DFT results

When Na_Si in AlCo2Si2 (space group P-3m1) (25% Na) is calculated with PBEsol, the density of states within about 0.4 eV of the Fermi energy is 0.662 states/eV per atom.
When neutral Vac_Sb in AuN2SbTi4 (space group P-6m2) (32-atom cell) is calculated with HSE12, the density of states within about 0.4 eV of the Fermi energy is 0.412 states/eV per atom.
We ran PBEsol on Fe substituting for V in TaNb4VN6 (space group R3) (1 in 4) and found that its density of states within about 0.4 eV of the Fermi energy is 0.252 states/eV per atom, its spin polarisation near the Fermi level is -1.25 %, its total spin moment ms of the cell is 3.018 μ_B and its largest on-site spin moment is 2.781 μ_B.
We ran PBEsol on Ag_Pt in BaPtSi3 (space group I4mm) (1 in 5) and found that its density of states within about 0.4 eV of the Fermi energy is 0.318 states/eV per atom.